DFT results

| Compound | Space group | Theory | Remark | Result | measured |
|---|---|---|---|---|---|
| Ti3MoWAl | I4/mmm | optB88-vdW | doubtful: it includes the strain energy of another functional's geometry | formation energy -0.20 eV per atom | - |
| AgAuSn4 | P4/mmm | HSE06 | - | formation energy 0.03 eV per atom | - |
| Zr2PdCu | P4/mmm | PBEsol | - | volume 17.4 Å³ per atom | - |
| Pt3Cs2Te4 | Fmmm | r²SCAN | - | lattice constant a 7.035 Å; lattice constant b 12.19 Å; lattice constant c 14.57 Å; density 7.234 g/cm³; mean distance to the nearest neighbour 2.941 Å | - |
| Al2Pt4ScY | P-6m2 | PET-OMat-S (machine-learned potential) | - | elastic constant C44 45.78 GPa; Poisson's ratio (Hill average) 0.337; longitudinal speed of sound in a polycrystal 4.247 km/s; transverse speed of sound in a polycrystal 2.104 km/s; elastic Debye temperature 267.6 K | - |
| Tl2Fr2I3Br | Pm | r²SCAN | - | mean electronic relative permittivity 3.525; long-wavelength refractive index (mean over directions) 1.877 | - |
| Al4Ga3As7 | R3m | r2SCAN+D3(BJ) | - | volume 22.5 Å³ per atom | - |
| AlTa | P-6m2 | HSE06 | - | computed band gap 0.00 eV | AlTa (phase not stated): band gap = 0 eV (metallic, no gap) |
| Ru2NbZr | P4/mmm | r2SCAN+SOC | - | density of states within about 0.2 eV of the Fermi level 0.869 states/eV per atom; mean Fermi velocity 3.407 10⁵ m/s | - |
| AlPt2Mo | P4/mmm | PBEsol | - | formation energy -0.60 eV per atom | - |
| VPt3 | Pm-3m | HSE06 | doubtful | net magnetic moment 0.32 μB per atom | saturation moment per atom = 0.0253 μB (Cu3Au type, atomically ordered) |
| CrB-type SrSi | - | PBEsol | - | density of states within about 0.4 eV of the Fermi level 0.425 states/eV per atom; shear modulus (Hill average) 32.83 GPa; Young's modulus (Hill average) 80.01 GPa; highest zone-centre vibration of the computed cell 354.2 cm⁻¹; Poisson's ratio (Hill average) 0.219; longitudinal speed of sound in a polycrystal 5.042 km/s | - |